DFT results

crystal; space group; system; method; remark; surface energy γ [J m-2]
Pb3SnSe4; I4/mmm; (100) surface, 12.1 Å film; DFT-HSE06; doubtful: it includes the strain energy of another functional's geometry; 0.12
Sc3Ru2PdIn3(10-10) surface; #189; 13.2 Å film; MS-PBEl; doubtful: it includes the strain energy of another functional's geometry; 1.49